DFT results

Crystal	Case	Method	Remark	Result
La2O3(0001) (hexagonal, hydroxylated, 10.0 OH/nm²)	F atom (bonded to Mo; accepting an H bond from O; one of 4 alike) of intact adsorbed MoF6, surface coverage 0.83 nm⁻²	r2SCAN+rVV10	one of several forms of this termination; the surface is metastable, as it has a lower form; a bond of the surface opens	F-Mo bond distance 1.91 angstrom; hydrogen-bond distance to the H of the donor O–H group 2.00 angstrom; vertical distance above the highest heavy atom of the adsorbate-free surface 1.8 angstrom
pristine AlN (10-10) facet	F atom (in F4Mo; bonded to Mo) of reacted MoF6 (split into F4Mo (on Al and N) and 2 × F (on Al)), surface coverage 1.08 nm⁻²	r2SCAN+rVV10	other products may be lower	F-Mo bond distance 1.83 angstrom; vertical distance above the highest heavy atom of the adsorbate-free surface 3.1 angstrom
a-InGaZnO4 functionalized with OH at 6.9 groups/nm²	F atom (in F4Mo; bonded to Mo, and to Ga of the surface) of the adsorbed product of the step O-H* + O-MoF5* → (O)2MoF4* + HF (earlier: MoF6 binds at O-H and loses F as HF), surface coverage 0.86 nm⁻²	r2SCAN+rVV10	one small patch, and a learned potential made the glass; the surface is metastable, as it has a lower form; the product may have lower forms	F-Mo bond distance 2.15 angstrom; adsorbate–surface F–Ga bond length 1.89 angstrom; vertical distance above the highest heavy atom of the adsorbate-free surface 0.6 angstrom